First-principles data

Task: estimate the r2SCAN result for the sodium potassium sulfide NaKS [P4/nmm, #129].
Answer: average electron effective mass 0.32 m_e

Q: What does PET-OMat-S (machine-learned potential) give for TiCoIrAl [Pmmm]?
A: The isotropic shear modulus μ (Hill approximation) is 80.34 GPa, the isotropic Young's modulus in the Voigt–Reuss–Hill (VRH) scheme is 210.9 GPa, the Hill-averaged Poisson ratio is 0.312, the longitudinal acoustic velocity (polycrystalline average) is 5.453 km/s, the transverse sound velocity v$_{t}$ of the polycrystalline aggregate is 2.848 km/s and the elastic-constant Debye temperature T$_{D}$ is 396.8 K.

Q: What does PBEsol give for NdTeF [Cmme, #67]?
A: The a is 5.825 Å, the lattice parameter b is 5.840 Å, the c lattice constant is 7.561 Å, the crystallographic density D$_{x}$ is 7.511 g/cm3 and the average nearest-neighbor distance ⟨d$_{NN}$⟩ is 2.747 Å.

Q: What does HISS+SOC give for trigonal SrTiP2O8 [P-3, trigonal]?
A: The theoretical E$_{g}$ is 5.25 eV.
Experimentally, SrTiP2O8 (phase not stated) has an optical gap of 3.6 eV (UV absorption edge, UV-Vis absorption).

Task: estimate the HSE06 result for CdScS2 [R-3m] (on the lattice of MgScS2).
Answer: density of states N(E) averaged over approximately E$_{F}$ ± 0.2 eV 0.455 states/eV per atom and ⟨v$_{F}$⟩ 3.843 10⁵ m/s

Q: What does r²SCAN+D4 give for ordered AgAlS$_{1.5}$Te$_{0.5}$ [C2, #5] (remark: doubtful)?
A: The m$_{h}$* (harmonic average over directions) is 1.371 m_e.

Task: estimate the HSE06 result for the gold zinc germanide AuZnGe [F-43m, #216].
Answer: minimum optical phonon frequency ω$_{min}$ at the Γ point (imaginary modes negative) 130.9 cm⁻¹

Task: estimate the PBE0 result for InGaAl3N5 [R3m].
Answer: theoretical E$_{g}$ 2.97 eV

Q: What does PBEsol give for the tantalum molybdenum carbide TaMoC$_{2}$ [P-6, #174] (remark: without LO-TO splitting)?
A: The highest optical phonon frequency at Γ is 780 cm⁻¹.

Task: estimate the GW (G0W0 from r²SCAN) result for hexagonal delafossite YCuO$_{2}$ ((0001) in-plane biaxial strain of -0.5%).
Answer: theoretical E$_{g}$ 3.65 eV
Experimentally, unstrained YCuO2 (phase not stated) has an optical gap of 3.5 eV.

Q: What does MACE-MPA-0 (machine-learned potential) give for C3Si5 [R3m]?
A: The minimum optical phonon frequency ω$_{min}$ at the Γ point (imaginary modes negative) is 113.6 cm⁻¹.

Q: What does HSE12s give for BaSrF2 [R-3m] (-1.5% biaxial strain in the (0001) plane) (remark: without LO-TO splitting)?
A: The highest optical phonon frequency at Γ is 280 cm⁻¹.